first intermediate in the aqueous cleavage of the Si-O bond of Si(OCH2CH3)3-OCH2CH3 by water, 3 further explicit waters, in pure water, associative path; at this point: adduct; ωB97M-V/SMD//B3LYP-D4; Si-O Wiberg bond order (bond to the leaving group) 0.26; intrinsic atomic orbital charge on the central Si 1.85 e; intrinsic atomic orbital charge on the leaving O -0.57 e
fourth transition state in the aqueous cleavage of the Si-O bond of SiF2-O in the ring SiF2O(SiH2O)3 (a cluster model of SiO2) by F⁻, 3 further explicit waters, etchant at 1 mol/L, associative path; at this point: Si-O breaks; ωB97M-V/SMD//B3LYP-D4; Si-O Wiberg bond order (bond to the leaving group) 0.03; intrinsic atomic orbital charge on the central Si 1.99 e; intrinsic atomic orbital charge on the leaving O -0.92 e
first transition state in the aqueous cleavage of the Si-O bond of Si(OH)3-OPO(OH)2 (a cluster model of phosphosilicate glass) by water, 3 further explicit waters, in pure water, associative path; at this point: Si-O forms; ωB97M-V/SMD//B3LYP-D4; Si-O Wiberg bond order (bond to the leaving group) 0.58; intrinsic atomic orbital charge on the central Si 1.91 e; intrinsic atomic orbital charge on the leaving O -0.98 e; Si-O Wiberg bond order (forming bond) 0.20
first intermediate in the aqueous cleavage of the Si-O bond of SiF3-OSi(CH3)3 (a cluster model of a silylated oxide or low-k film) by OH⁻, 3 further explicit waters, etchant at 1 mol/L, associative path; at this point: adduct; ωB97M-V/SMD//B3LYP-D4; Si-O Wiberg bond order (bond to the leaving group) 0.71; intrinsic atomic orbital charge on the central Si 1.99 e; intrinsic atomic orbital charge on the leaving O -1.01 e
the second transition state in the aqueous cleavage of the Si-O bond of SiF3-OSiH3 (a cluster model of SiO2) by water (helped by H2SO4), 3 further explicit waters, etchant at 1 mol/L, its parts already together, associative path; at this point: H transfer; ωB97M-V/SMD//B3LYP-D4; Si-O Wiberg bond order (bond to the leaving group) 0.71; intrinsic atomic orbital charge on the central Si 2.02 e; intrinsic atomic orbital charge on the leaving O -1.02 e
second transition state in the aqueous cleavage of the Si-O bond of Si(OH)F2-OSiH3 (a cluster model of SiO2) by HF with HCl, 3 further explicit waters, etchant at 1 mol/L, its parts already together, associative path; at this point: Si-O breaks and H transfer; ωB97M-V/SMD//B3LYP-D4; Si-O Wiberg bond order (bond to the leaving group) 0.08; intrinsic atomic orbital charge on the central Si 2.12 e; intrinsic atomic orbital charge on the leaving O -0.91 e
the second intermediate in the aqueous cleavage of the Si-O bond of Si(OH)3-OH by acetic acid, 3 further explicit waters, etchant at 1 mol/L, associative path; at this point: adduct; ωB97M-V/SMD//B3LYP-D4; Si-O Wiberg bond order (bond to the leaving group) 0.43; intrinsic atomic orbital charge on the central Si 1.88 e; intrinsic atomic orbital charge on the leaving O -0.72 e
third transition state in the aqueous cleavage of the Si-O bond of SiF3-OSi(OH)3 (a cluster model of SiO2) by water (helped by NH4⁺), 3 further explicit waters, etchant at 1 mol/L, associative path; at this point: H transfer; ωB97M-V/SMD//B3LYP-D4; Si-O Wiberg bond order (bond to the leaving group) 0.44; intrinsic atomic orbital charge on the central Si 2.03 e; intrinsic atomic orbital charge on the leaving O -0.90 e
fifth transition state in the aqueous cleavage of the Si-O bond of SiF3-OSi(OH)3 (a cluster model of SiO2) by HF with H3PO4, 3 further explicit waters, etchant at 1 mol/L, its parts already together, associative path; at this point: Si-O breaks; ωB97M-V/SMD//B3LYP-D4; Si-O Wiberg bond order (bond to the leaving group) 0.13; intrinsic atomic orbital charge on the central Si 2.02 e; intrinsic atomic orbital charge on the leaving O -0.88 e
IM2 (aqueous Si–O cleavage by H₂F₃⁻, Si(OH)₂F-OSi(OH)₃ cluster model of SiO₂), 3 further explicit waters, etchant at 1 mol/L, associative path; at this point: adduct; ωB97M-V/SMD//B3LYP-D4; Si-O Wiberg bond order (bond to the leaving group) 0.36; intrinsic atomic orbital charge on the central Si 1.98 e; intrinsic atomic orbital charge on the leaving O -0.88 e
second transition state in the aqueous cleavage of the Si-O bond of Si(OSiH3)2(NH2)-OSiH3 (a cluster model of silicon oxynitride) by HF, 3 further explicit waters, etchant at 1 mol/L, associative path; at this point: Si-O forms; ωB97M-V/SMD//B3LYP-D4; Si-O Wiberg bond order (bond to the leaving group) 0.62; intrinsic atomic orbital charge on the central Si 1.88 e; intrinsic atomic orbital charge on the leaving O -1.00 e; Si-O Wiberg bond order (forming bond) 0.08
second intermediate in the aqueous cleavage of the Si-O bond of Si(OH)3-OCH3 (a cluster model of deposited SiO2) by HF, 3 further explicit waters, etchant at 1 mol/L, associative path; at this point: adduct; ωB97M-V/SMD//B3LYP-D4; Si-O Wiberg bond order (bond to the leaving group) 0.39; intrinsic atomic orbital charge on the central Si 1.93 e; intrinsic atomic orbital charge on the leaving O -0.58 e; Si-F Wiberg bond order (new bond) 0.52
intermediate in the aqueous cleavage of the Si-O bond of Si(CH2NH2)(OH)2-OSiH3 (a cluster model of a low-k film or a silane's monolayer) by water, 3 further explicit waters, in pure water, associative path; at this point: adduct; ωB97M-V/SMD//B3LYP-D4; Si-O Wiberg bond order (bond to the leaving group) 0.53; intrinsic atomic orbital charge on the central Si 1.78 e; intrinsic atomic orbital charge on the leaving O -1.04 e
intermediate 2 of the aqueous SiF₃-OSiF₃ + HF reaction (Si-O bond breaking, cluster model of SiO₂), 3 further explicit waters, etchant at 1 mol/L, associative path; at this point: adduct; ωB97M-V/SMD//B3LYP-D4; Si-O Wiberg bond order (bond to the leaving group) 0.52; intrinsic atomic orbital charge on the central Si 1.99 e; intrinsic atomic orbital charge on the leaving O -1.04 e
the first transition state in the aqueous cleavage of the Si-O bond of Si(OH)3-OGe(OH)3 (a cluster model of SiGe's oxide) by HF2⁻, 3 further explicit waters, etchant at 1 mol/L, associative path; at this point: Si-F forms and H transfer; ωB97M-V/SMD//B3LYP-D4; Si-O Wiberg bond order (bond to the leaving group) 0.71; intrinsic atomic orbital charge on the central Si 1.91 e; intrinsic atomic orbital charge on the leaving O -0.98 e; Si-F Wiberg bond order (forming bond) 0.22
first transition state in the aqueous cleavage of the Si-O bond of Si(OH)2F-OSi(OH)3 (a cluster model of SiO2) by HF with HCl, 3 further explicit waters, etchant at 1 mol/L, its parts already together, associative path; at this point: Si-F forms and H transfer; ωB97M-V/SMD//B3LYP-D4; Si-O Wiberg bond order (bond to the leaving group) 0.69; intrinsic atomic orbital charge on the central Si 1.99 e; intrinsic atomic orbital charge on the leaving O -1.02 e; Si-F Wiberg bond order (forming bond) 0.20
third transition state in the aqueous cleavage of the Si-O bond of SiH2(OSiH3)-OSiH3 (a cluster model of hydrogen silsesquioxane) by H3PO4, 3 further explicit waters, etchant at 1 mol/L, associative path; at this point: Si-O breaks; ωB97M-V/SMD//B3LYP-D4; Si-O Wiberg bond order (bond to the leaving group) 0.17; intrinsic atomic orbital charge on the central Si 1.35 e; intrinsic atomic orbital charge on the leaving O -0.88 e
third intermediate in the aqueous cleavage of the Si-O bond of SiF3-OSi(OH)3 (a cluster model of SiO2) by water (helped by H2SO4), 3 further explicit waters, etchant at 1 mol/L, its parts already together, associative path; at this point: adduct; ωB97M-V/SMD//B3LYP-D4; Si-O Wiberg bond order (bond to the leaving group) 0.41; intrinsic atomic orbital charge on the central Si 2.04 e; intrinsic atomic orbital charge on the leaving O -0.89 e
third transition state in the aqueous cleavage of the Si-O bond of Si(OH)2F-OSi(OH)3 (a cluster model of SiO2) by NH2OH (by its O), 3 further explicit waters, etchant at 1 mol/L, associative path; at this point: Si-O breaks; ωB97M-V/SMD//B3LYP-D4; Si-O Wiberg bond order (bond to the leaving group) 0.22; intrinsic atomic orbital charge on the central Si 1.95 e; intrinsic atomic orbital charge on the leaving O -0.88 e
the first transition state in the aqueous cleavage of the Si-O bond of Si(OH)3-OSn(OH)3 (a cluster model of a silicate of Sn) by F⁻, 3 further explicit waters, etchant at 1 mol/L, associative path; at this point: Si-F forms; ωB97M-V/SMD//B3LYP-D4; Si-O Wiberg bond order (bond to the leaving group) 0.78; intrinsic atomic orbital charge on the central Si 1.87 e; intrinsic atomic orbital charge on the leaving O -1.06 e; Si-F Wiberg bond order (forming bond) 0.30
first intermediate in the aqueous cleavage of the Si-O bond of SiF3-OPO(OH)2 (a cluster model of phosphosilicate glass) by acid hydrolysis with H3O⁺, 3 further explicit waters, etchant at 1 mol/L, associative path; at this point: adduct; ωB97M-V/SMD//B3LYP-D4; Si-O Wiberg bond order (bond to the leaving group) 0.63; intrinsic atomic orbital charge on the central Si 2.06 e; intrinsic atomic orbital charge on the leaving O -0.97 e
third transition state in the aqueous cleavage of the Si-O bond of Si(OH)3-OH by HF with HCl, 3 further explicit waters, etchant at 1 mol/L, its parts already together, associative path; at this point: Si-O breaks; ωB97M-V/SMD//B3LYP-D4; Si-O Wiberg bond order (bond to the leaving group) 0.24; intrinsic atomic orbital charge on the central Si 1.96 e; intrinsic atomic orbital charge on the leaving O -0.74 e
the first transition state in the aqueous cleavage of the Si-O bond of Si(OH)2-O in the ring Si(OH)2O(SiH2O)2 (a cluster model of strained SiO2) by F⁻, 3 further explicit waters, etchant at 1 mol/L, associative path; at this point: Si-F forms; ωB97M-V/SMD//B3LYP-D4; Si-O Wiberg bond order (bond to the leaving group) 0.68; intrinsic atomic orbital charge on the central Si 1.90 e; intrinsic atomic orbital charge on the leaving O -1.02 e; Si-F Wiberg bond order (forming bond) 0.20
second transition state in the aqueous cleavage of the Si-O bond of SiF2-O in the ring SiF2O(SiH2O)4 (a cluster model of SiO2) by HF with H3O⁺, 3 further explicit waters, etchant at 1 mol/L, its parts already together, associative path; at this point: H transfer; ωB97M-V/SMD//B3LYP-D4; Si-O Wiberg bond order (bond to the leaving group) 0.45; intrinsic atomic orbital charge on the central Si 2.02 e; intrinsic atomic orbital charge on the leaving O -0.89 e